Computed values

[r2SCAN+rVV10] initially clean α-Al2O3(0001) surface after adsorption of 10.2 HBr molecules per nm², 1.37 nm² surface cell (remark: a rebuilt layer, which a real surface needn't reach; from a provisional projection): mean ICOHP of the intact back bonds to O before the modification (lifted surface Al bonded to 1 Br of the added atoms) = -6.94 eV, mean ICOHP of the intact back bonds to O after the modification (lifted surface Al bonded to 1 Br of the added atoms) = -5.01 eV
[r2SCAN+rVV10] initially bare monoclinic ZrO2(-111), after replacing 6.8 O per nm² by 2 F each, 1.33 nm² cell (remark: from a provisional projection): mean ICOHP of the intact back bonds to O before the modification (surface Zr bonded to 1 F of the added atoms) = -4.05 eV, mean ICOHP of the intact back bonds to O after the modification (surface Zr bonded to 1 F of the added atoms) = -4.12 eV